We ran HSE06 on rhombohedral CdPbO<sub>3</sub> (cadmium lead oxide) in R-3 (on the lattice of CdSnO3) and found that its theoretical band gap is 1.53 eV.
When tetragonal NbW<sub>8</sub> intermetallic in I4/mmm (+3% biaxial strain in the (001) plane, other dimensions held) is calculated with MACE-MPA-0 (machine-learned potential), the energy relative to the unstrained cell is 65.47 meV/atom and the mean in-plane stress, positive in tension is 19.64 GPa.
We ran r2SCAN+D4 on triclinic C<sub>4</sub>H<sub>4</sub>I<sub>2</sub> in P-1 (remark: doubtful) and found that its hole mass (harmonic mean over directions) is 2.862 m_e.
We ran r²SCAN on monoclinic Sn<sub>3</sub>Si<sub>7</sub> (tin silicide) in Cm and found that its hole mass (harmonic mean over directions) is 0.166 m_e.
When orthorhombic Ca<sub>3</sub>CdS<sub>4</sub> (calcium cadmium sulfide) in Pmmm is calculated with GW (G0W0 from r2SCAN), the theoretical band gap is 3.63 eV.
We ran MACE-MPA-0 (machine-learned potential) on cubic LiHfIrSi (lithium hafnium iridium silicide) in F-43m and found that its longitudinal speed of sound in a polycrystal is 5.236 km/s, its transverse speed of sound in a polycrystal is 2.652 km/s and its elastic Debye temperature is 362.2 K.
We ran SevenNet-0 (machine-learned potential) on rhombohedral B5 N2 P2 Sb1 in R3m (remark: doubtful: it relaxed to a cell whose proportions differ from the given one's by over 8%; without LO-TO splitting) and found that its highest zone-center phonon frequency is 1362 cm-1.
We ran GGA-PBEsol on FeAlGe in P42/mmc and found that its bulk modulus is 148 GPa.
We ran r2SCAN+D3(BJ) on rhombohedral Cl1 O1 Yb1 in R-3m (remark: 4f levels left out) and found that its theoretical smallest direct gap is 5.567 eV.
We ran LDA on tetragonal Ba<sub>2</sub>ScTaO<sub>6</sub> (barium scandium tantalum oxide) in P4/mmm and found that its formation energy is -3.52 eV/atom.
When rhombohedral Al<sub>6</sub>MoO<sub>12</sub> (aluminum molybdenum oxide) in R-3 is calculated with HSE06, the theoretical band gap is 3.91 eV.
We ran SevenNet-l3i5 (machine-learned potential) on orthorhombic F2 Se1 Th1 in Pmmn (on the lattice of ThSF2) and found that its shear modulus (Hill average) is 43.13 GPa, its Young's modulus (Hill average) is 117.4 GPa, its Poisson's ratio (Hill average) is 0.361, its longitudinal speed of sound in a polycrystal is 4.739 km/s, its transverse speed of sound in a polycrystal is 2.211 km/s and its elastic Debye temperature is 291.6 K.
We ran GGA-PBEsol on FeNi3 in I4/mmm and found that its net magnetic moment is 1.15 μB/atom. Measurements on FeNi3 (Cu3Au type, Pm-3m) find a saturation moment per atom of 1.2 μB (0 K, ordered state).
We ran PET-OMat-S (machine-learned potential) on Sc4Ag2ZnAl in R-3m and found that its formation energy is -0.34 eV/atom.
When monoclinic S5 Se3 Ta1 W3 in Cm (-1% biaxial strain in the (100) plane) is calculated with vdW-DF-cx, the density of states within about 0.4 eV of the Fermi level is 0.272 states/eV per atom.
We ran r²SCAN on tetragonal ZrPdCuIn intermetallic in P4<sub>2</sub>/mmc and found that its volume is 17.2 Å³/atom.